Computed values

- HfGe$_{2}$ (hafnium digermanide) (Pmmn), (114) surface: r²SCAN WF 4.37 eV
- alpha-zirconium monosilicide(001) surface: r²SCAN WF 3.54 eV
- TiPt5Si (P4/mmm), (113) surface: r²SCAN WF 5.20 eV
- Co4 Ga1 Ti3(10-10) surface (R-3m): r²SCAN WF 3.87 eV
- Be2 Cu1 Pt1(100) surface (P2$_{1}$): r²SCAN WF 4.87 eV
- B2 TiCo (Pm-3m), (111) surface: r²SCAN WF 3.62 eV
- Y1 Zn1(130) surface (Cmcm): r²SCAN WF 3.58 eV
- Al1 Ir1 Y1(210) surface (Pnma): r²SCAN WF 3.70 eV
- InSb2Te4 (R-3m), (0001) surface: r2SCAN+rVV10 WF 4.66 eV
- Al1 Os1 Ru6 Zr6(07-72) surface (R-3): r²SCAN WF 3.59 eV
- Ca1 Pd5(10-13) surface (P6/mmm): r²SCAN WF 4.39 eV
- Ga2 Ge1 Nb2 Si1(110) surface (Amm2): r²SCAN WF 4.27 eV
- Hf2 N4 Sc1 Sr1(110) surface (Imma): r²SCAN WF 1.44 eV
- TiNb2Co2NiSi3 (P21/c), (201) surface, no spin: r²SCAN WF 4.41 eV
- Ca3 Ge2 S2(10-17) surface (R-3m): r²SCAN WF 3.28 eV
- C15 ScAl$_{2}$(311) surface (Fd-3m): r²SCAN WF 3.88 eV
- Pr1 Ru2 Si2(100) surface (Fddd): r²SCAN WF 4.04 eV
- C15 TiCr$_{2}$(211) surface, spin-unpolarized: r²SCAN WF 3.94 eV
- Au4 Ca2 Rb1(114) surface (Immm): r²SCAN WF 2.66 eV
- HfZr2 (Cmcm), (201) surface: r²SCAN WF 3.35 eV
- V5Si3 (I4/mcm), (321) surface: r²SCAN WF 4.22 eV
- Co2 P1 Si1(210) surface (P2$_{1}$/c), spin-unpolarized: r²SCAN WF 4.96 eV
- Mo3 N4(11-20) surface (P6$_{3}$/m): r²SCAN WF 4.99 eV
- L12 tantalum trialuminide(111) surface: r²SCAN WF 4.46 eV; vs measured: TaAl3 (phase not stated): work function = 3 eV (1500 K, approximate)